{"formula": "α-Al2O3", "sg": "R-3c", "case": "interstitial Fe, charge +1, spin 3/2, about Ci symmetry, nucleus: O with 4 Al at 1.88 to 2.04 Å and 1 Fe at 2.08 Å, 2.08 Å from the atom with the most spin, mean of 2 alike", "xc": "HSE06 hybrid DFT", "isotropic ¹⁷O hyperfine coupling a [MHz]": -14.8, "axial ¹⁷O hyperfine coupling b (A∥ = a + 2b) [MHz]": -2.75, "quadrupole coupling eQVzz/h of ¹⁷O [MHz]": 1.78, "field-gradient asymmetry η": 0.47, "net spin on the atom (in its Voronoi cell) [electrons]": 0.038, "net s spin on the atom (in its PAW sphere) [electrons]": 0.005}
{"formula": "β-gallia", "sg": "C2/m, no. 12", "case": "Mg substituting for Ga, charge +1, spin 1, on the Ga site with 6 O at a mean 2.00 Å, about C1 symmetry, nucleus: O with 2 Ga at 1.92 to 2.09 Å and 1 Mg at 2.15 Å, with the most spin", "xc": "PBEsol on HSE06 geometries", "isotropic ¹⁷O hyperfine coupling a [MHz]": -10.5, "axial ¹⁷O hyperfine coupling b (A∥ = a + 2b) [MHz]": -38.4, "quadrupole coupling eQVzz/h of ¹⁷O [MHz]": -6.37, "net spin on the atom (in its Voronoi cell) [electrons]": 0.539}
{"formula": "alpha-quartz SiO2", "sg": "P3221", "case": "As on Si's site next to a vacancy of Si, charge 0, spin 1/2, about C1 symmetry, nucleus: O with 1 O at 1.33 Å, part of the defect and with the most spin", "xc": "PBEsol on HSE06 geometries", "isotropic ¹⁷O hyperfine coupling a [MHz]": -17.7, "axial ¹⁷O hyperfine coupling b (A∥ = a + 2b) [MHz]": -110, "quadrupole coupling eQVzz/h of ¹⁷O [MHz]": 19.0, "net spin on the atom (in its Voronoi cell) [electrons]": 0.670}
{"formula": "monoclinic HfO2", "sg": "P21/c", "case": "interstitial Ti, charge -1, spin 1/2, about C1 symmetry, nucleus: O with 1 Ti at 2.15 Å and 4 Hf at 2.15 to 2.27 Å, 2.15 Å from the atom with the most spin", "xc": "PBEsol on HSE06 geometries", "isotropic ¹⁷O hyperfine coupling a [MHz]": -11.2, "axial ¹⁷O hyperfine coupling b (A∥ = a + 2b) [MHz]": -0.56, "quadrupole coupling eQVzz/h of ¹⁷O [MHz]": 1.44, "net spin on the atom (in its Voronoi cell) [electrons]": 0.006}
{"formula": "monoclinic zirconium oxide", "sg": "P21/c, no. 14", "case": "O interstitial, charge -1, spin 1/2, about C1 symmetry, nucleus: O with 3 Zr at 2.05 to 2.16 Å, 2.52 Å from the atom with the most spin", "xc": "PBEsol on HSE06 geometries", "remark": "this charge is never the stable one", "isotropic ¹⁷O hyperfine coupling a [MHz]": -6.69, "axial ¹⁷O hyperfine coupling b (A∥ = a + 2b) [MHz]": -7.33, "net spin on the atom (in its Voronoi cell) [electrons]": 0.045}
{"formula": "MgO", "sg": "Fm-3m", "case": "interstitial O, charge -1, spin 1/2, about D3d symmetry, nucleus: O with 3 Mg at 1.85 Å and 1 O at 1.88 Å, part of the defect and with the most spin, mean of 2 alike", "xc": "HSE06 hybrid DFT", "remark": "this charge is never the stable one", "isotropic ¹⁷O hyperfine coupling a [MHz]": -134, "axial ¹⁷O hyperfine coupling b (A∥ = a + 2b) [MHz]": -78.9, "quadrupole coupling eQVzz/h of ¹⁷O [MHz]": -7.09, "field-gradient asymmetry η": 0.00, "net spin on the atom (in its Voronoi cell) [electrons]": 0.469, "net s spin on the atom (in its PAW sphere) [electrons]": 0.019}
{"formula": "HfSiO4", "sg": "I41/amd", "case": "N on O's site next to interstitial H, charge -1, spin 1/2, about C1 symmetry, nucleus: O with 1 Si at 1.60 Å and 2 Hf at 2.18 to 2.22 Å, 2.18 Å from the atom with the most spin", "xc": "DD-PBE0 on HSE06 geometries", "remark": "this charge is never the stable one", "isotropic ¹⁷O hyperfine coupling a [MHz]": 7.32, "axial ¹⁷O hyperfine coupling b (A∥ = a + 2b) [MHz]": -1.87, "net spin on the atom (in its Voronoi cell) [electrons]": 0.045}
{"formula": "ZnO (zinc(II) oxide)", "case": "N substituting for O paired with a vacancy on the Zn sublattice, charge +1, spin 1, about C1 symmetry, nucleus: O with 4 Zn at 1.93 to 2.00 Å, 3.18 Å from the atom with the most spin", "xc": "PBEsol on HSE06 geometries", "isotropic ¹⁷O hyperfine coupling a [MHz]": -4.42, "axial ¹⁷O hyperfine coupling b (A∥ = a + 2b) [MHz]": -1.75, "quadrupole coupling eQVzz/h of ¹⁷O [MHz]": -0.60, "net spin on the atom (in its Voronoi cell) [electrons]": 0.021}